formula, space group, theory, result
Ba3MnTa4O15, P4/mbm, r2SCAN+U, number of electrons in occupied 2p states per O atom 5.0; O 2p-band center vs. VBM (occupied states) -3.01 eV
CoCu2Al8, C2/m, r2SCAN, Co–Al nearest-neighbor distance 2.36 angstrom; Cu–Al nearest-neighbor distance 2.52 angstrom